SrPtSb (I41md); r2SCAN+rVV10; plasma frequency: 3.66 eV; root-mean-square Fermi velocity: 6.25 ×10⁵ m/s; ρλ: 23.2 ×10⁻¹⁶ Ω m²; ωp,min: 3.37 eV; maximum Drude plasma frequency: 3.80 eV; figure of merit ρλ along the optimal transport axis: 20.8 ×10⁻¹⁶ Ω m²